Simulation summary

Within LDA, Ga2SbAs (Cm) is found to have an enthalpy of mixing ΔH_mix from the P63mc end members GaAs and GaSb of 30.33 meV atom⁻¹.